Simulation summary

BiLa2O2 (Cmce, #64), temperature: 300, bands: hse06, doping: 20 / Boltzmann transport with scattering in proportion to the density of states (r2SCAN's bands fitted to HSE06's, with spin-orbit coupling) / thermopower at 300 K for electron doping of 10²⁰ cm⁻³ in the DOS scattering model -170 μV K⁻¹ / p-type Seebeck coefficient S (10²⁰ cm⁻³, 300 K, DOS-proportional scattering) 147 μV K⁻¹
GeSn3 (Pmn21, #31), temperature: 300, bands: hse06, doping: 20 / Boltzmann transport with scattering in proportion to the density of states (r2SCAN's bands fitted to HSE06's, with spin-orbit coupling) / thermopower at 300 K for electron doping of 10²⁰ cm⁻³ in the DOS scattering model -2 μV K⁻¹ / p-type Seebeck coefficient S (10²⁰ cm⁻³, 300 K, DOS-proportional scattering) 21 μV K⁻¹
Ba2Ge3N4Sr4 (Ccce, #68), temperature: 300, bands: hse06, doping: 20 / Boltzmann transport with scattering in proportion to the density of states (r2SCAN's bands fitted to HSE06's, with spin-orbit coupling) / thermopower at 300 K for electron doping of 10²⁰ cm⁻³ in the DOS scattering model 78 μV K⁻¹ / p-type Seebeck coefficient S (10²⁰ cm⁻³, 300 K, DOS-proportional scattering) 172 μV K⁻¹
Ge3Ir4Sb6Te3 (R-3, #148), temperature: 300, doping: 20 / scattering in proportion to the density of states in r2SCAN with spin-orbit coupling / thermopower at 300 K for electron doping of 10²⁰ cm⁻³ in the DOS scattering model 14 μV K⁻¹ / p-type Seebeck coefficient S (10²⁰ cm⁻³, 300 K, DOS-proportional scattering) -15 μV K⁻¹
AgAuCdGeTe4 (I-4, #82), temperature: 300, bands: hse06, doping: 20 / Boltzmann transport with scattering in proportion to the density of states (r2SCAN's bands fitted to HSE06's, with spin-orbit coupling) / thermopower at 300 K for electron doping of 10²⁰ cm⁻³ in the DOS scattering model 5 μV K⁻¹ / p-type Seebeck coefficient S (10²⁰ cm⁻³, 300 K, DOS-proportional scattering) 38 μV K⁻¹
HgWS2 (P-3m1), temperature: 300, doping: 20 / scattering in proportion to the density of states in r2SCAN with spin-orbit coupling / thermopower at 300 K for electron doping of 10²⁰ cm⁻³ in the DOS scattering model -196 μV K⁻¹ / p-type Seebeck coefficient S (10²⁰ cm⁻³, 300 K, DOS-proportional scattering) 160 μV K⁻¹
Sb2SnSr (I-42d, #122), temperature: 300, bands: hse06, doping: 20 / Boltzmann transport with scattering in proportion to the density of states (r2SCAN's bands fitted to HSE06's, with spin-orbit coupling) / thermopower at 300 K for electron doping of 10²⁰ cm⁻³ in the DOS scattering model -38 μV K⁻¹ / p-type Seebeck coefficient S (10²⁰ cm⁻³, 300 K, DOS-proportional scattering) 14 μV K⁻¹
HfMoSSeTe2 (P-3m1, #164), temperature: 300, bands: hse06, doping: 20 / Boltzmann transport with scattering in proportion to the density of states (r2SCAN's bands fitted to HSE06's, with spin-orbit coupling) / thermopower at 300 K for electron doping of 10²⁰ cm⁻³ in the DOS scattering model -125 μV K⁻¹ / p-type Seebeck coefficient S (10²⁰ cm⁻³, 300 K, DOS-proportional scattering) 124 μV K⁻¹
Ba3OSi (I4/mcm, #140), temperature: 300, bands: hse06, doping: 20 / Boltzmann transport with scattering in proportion to the density of states (r2SCAN's bands fitted to HSE06's, with spin-orbit coupling) / thermopower at 300 K for electron doping of 10²⁰ cm⁻³ in the DOS scattering model -33 μV K⁻¹ / p-type Seebeck coefficient S (10²⁰ cm⁻³, 300 K, DOS-proportional scattering) 68 μV K⁻¹